Computed values

When tetragonal ordered MgSe0.8Te0.2 (space group I-4m2, #119) is calculated with PET-MAD-S 1.6 (machine-learned potential), the bulk modulus is 45 GPa.
We ran PBEsol on rhombohedral FeNb3Zr2 (space group R-3m, #166) and found that its bulk modulus is 161 GPa.
We ran PBEsol on hexagonal CoSSeTi3Zr3 (space group P-6, #174) and found that its bulk modulus is 150 GPa.
We ran SevenNet-0 (machine-learned potential) on Cs4Rb4TeSe3 (space group I4mm) and found that its bulk modulus is 12 GPa.
We ran PET-OMAD-S (machine-learned potential) on LaWN2 (space group C2/m) and found that its bulk modulus is 146 GPa.
We ran PBEsol on tetragonal F4La2S2Sr (space group I4/mmm, #139) and found that its bulk modulus is 93 GPa.
We ran PBEsol on tetragonal BiBrClO8Sb4Y (space group I4mm, #107) and found that its bulk modulus is 80 GPa.
When trigonal As2Li3Y (space group P-3m1, #164) is calculated with PBEsol, the bulk modulus is 58 GPa.
We ran r²SCAN on monoclinic B4CoNi3 (space group Pm, #6) and found that its bulk modulus is 287 GPa.
We ran r²SCAN on cubic Cs2I6Mn (space group Fm-3m, #225) and found that its bulk modulus is 11 GPa.
We ran PBEsol on Ag3AuSn4Sb4 (space group P-43m) and found that its bulk modulus is 68 GPa.
When tetragonal AlGaPt2Sr (space group I-4m2, #119) is calculated with MACE-MPA-0 (machine-learned potential), the bulk modulus is 81 GPa.
We ran SevenNet-l3i5 (machine-learned potential) on trigonal B5CGa6Nb12 (space group P-31m, #162) and found that its bulk modulus is 173 GPa.
We ran PET-OMat-S (machine-learned potential) on MnNi6Ga (space group P-6m2) and found that its bulk modulus is 164 GPa.
We ran PBEsol on orthorhombic CdSe4TeZn4 (space group Imm2, #44) and found that its bulk modulus is 59 GPa.
When monoclinic Au2K2Te4Th (space group C2/m, #12) is calculated with PBEsol, the bulk modulus is 19 GPa.